According to r²SCAN, CoAsS in P213 has a formation energy from the elements of -0.47 eV per atom.